Calculated properties

Compound; Space group; Functional; Remark; Energy of mixing from HfTiZnN and HfSnZnN in the Cmcm structure [meV/atom]
Hf2TiSnZn2N2; Amm2; HSE06; doubtful: the cell and its end members may not have kept one structure; 281.7